First-principles data

According to DFT (r2SCAN), PdNiGe in P4/nmm, no. 129 has an electronic density of states near the Fermi level (within about 0.4 eV) of 0.211 states/eV per atom. According to WC, the SrTe2(100) surface in I4/mcm, no. 140 (slab thickness = 3.5 Å) has an ionization potential (IP) of 4.55 eV. At the HISS level, MnPd14Ag in P4/mmm, no. 123 shows a largest local spin magnetic moment μ_spin of 4.511 Bohr magnetons. At the DFT (r2SCAN) level, the Cs2IrFCl5(100) surface in I4mm, no. 107 (slab thickness = 3.6 Å) shows a magnetic moment of 0.11 Bohr magnetons per atom. According to hybrid DFT (HSE06), strontium trisulfide in P-421m, no. 113 has a calculated lowest direct band-gap energy E_dir of 2.651 eV. According to hybrid DFT (HSE06), Ca4Ag3Bi in R-3m, no. 166 has a C33 of 42.59 GPa, a C44 of 17.65 GPa, a Hill-averaged Poisson ratio of 0.294, a polycrystalline longitudinal sound velocity of 3.253 km s⁻¹, an isotropic aggregate VS of 1.758 km s⁻¹ and a ΘD (elastic) of 193.6 K. At the DFT (LDA) level, the Zr6In2N(111) surface in Fm-3m, no. 225 (slab thickness = 20.6 Å) shows a work function of 4.41 eV. At the SCAN+rVV10 level, a neutral Sn vacancy (site 3 of 5) in Sn5Ge5Si6 in P1 (32-atom cell, from the pure elements) (remark: doubtful: it includes the strain energy of another functional's geometry) shows a formation energy E_f of 1.77 eV. According to DFT (LDA), a two-dimensional crystal of alpha-magnesium chloride in R-3m, no. 166 (1L) has a harmonic average of the effective mass of holes over crystal directions of 0.929 m_0. At the r2SCAN+D3(BJ) level, Br substituting for S in Ba4SSe3 in Pmmm (1 in 4) (remark: doubtful) shows a net μ_spin per cell of 0.000 Bohr magnetons and a largest local spin magnetic moment μ_spin of 0.000 Bohr magnetons. According to hybrid DFT (HSE06), Au substituting for Cu (4-fold site) in La2PdCu3As4 in C222 (1 in 9) has an electronic density of states near the Fermi level (within about 0.4 eV) of 0.188 states/eV per atom. At the PET-OMat-S (machine-learned potential) level, Hf3Co6B3SiGe2 in Fmm2, no. 42 shows an isotropic aggregate VS of 3.291 km s⁻¹ and a ΘD (elastic) of 475.5 K. At the DFT (PBEsol) level, neutral ruthenium on the phosphorus site (next to 8 Ru and 1 Ti) in TiRu3P2 in Pmc21, no. 26 (periodic cell with 24 atoms) shows an electronic density of states near the Fermi level (within about 0.4 eV) of 0.567 states/eV per atom. According to DFT (PBEsol), lithium triniobate in P21/c, no. 14 has a ΔEf of -2.69 eV atom⁻¹. At the HSE12s level, CrSeI in P21/m, no. 11 (remark: doubtful) shows an electron effective mass of 0.54 m_0. At the DFT (PBEsol) level, Ga4Se3Te3 in Cm, no. 8 (remark: without LO-TO splitting) shows a highest Γ-point phonon frequency of 272 1/cm.